Simulation summary

Compound; Space group; Case; Functional; Remark; Result
hexagonal CsY2TlS4; P-6m2; -; SCAN; doubtful: the cell isn't fully relaxed; mh* (harmonic average over directions) 0.829 m_0
trigonal MnBi2O6; P-31m; -; PBEsol; not the ground state; "density of electronic states g(E) within roughly 0.4 eV on either side of the Fermi level 0.431 states/eV per atom; spin polarization P close to the Fermi level 20.07 %; Voigt–Reuss–Hill shear modulus 57.47 GPa; Hill-averaged Young's modulus 154.0 GPa; second-order elastic constant C11 250.6 GPa; second-order elastic constant C12 157.9 GPa"
Sn4S7Te; R3m; -; HSE06; -; atomic volume 24.9 Å³/atom
Mo3S3Se2Te; Cm; -1.5% biaxial strain in the (001) plane; GFN1-xTB (tight binding); doubtful: it relaxed to a cell whose proportions differ from the given one's by over 8%; atomic volume 18.4 Å³/atom